Q: What does r2SCAN meta-GGA give for ZnSr₅Ba₂ (Pbam)?
A: The electronic density of states at the Fermi level N(EF) is 0.73 per eV per atom.

Task: estimate the r2SCAN meta-GGA result for Al₂ZnTi₃ (Cmmm).
Answer: electronic density of states at the Fermi level N(EF) 0.32 per eV per atom